crystal	space group	case	functional	result
Cd₂MgS₃	P-3m1, no. 164	-1.5% biaxial strain in the (0001) plane, other dimensions held	DFT-LDA	E_strained − E_unstrained 5.558 meV/atom; average in-plane normal stress (+ tensile, − compressive) -3.300 GPa
RhKS₂	P-3m1, no. 164	-	r2SCAN meta-GGA	D_calc 4.229 g/cm3; nearest-neighbor distance averaged over all atoms 2.595 angstrom; lattice parameter a 3.657 angstrom; cell length c 6.988 angstrom; average distance from the K site to its 8 nearest neighbors 3.229 angstrom
GaPtV	F-43m, no. 216	-	SCAN	calculated E_gap 0.61 eV
Zn₂PdY₃	P4/mmm, no. 123	-	r2SCAN meta-GGA	density of states within about 0.2 eV of the Fermi energy 0.627 states/eV per atom